{"compound": "Co(CH₂CHCH₂)(CO)₃* ⟶ Co(CH₂CHCH₂)(CO)₂* + CO* on Co/Si-terminated CoSi(100) with a N(CH₃)₂ areal density of 2.6 per nm²", "system": "slab cell with a surface area of 1.56 nm²", "method": "rev-vdW-DF2", "Co–C distance in the transition state, breaking bond [Å]": 2.04, "imaginary frequency of the transition state (magnitude, rigid slab) [cm-1]": 148, "net charge on the adsorbate at the saddle point (Bader partitioning) [e]": -0.87, "ZPVE correction to the forward barrier height [eV]": -0.03}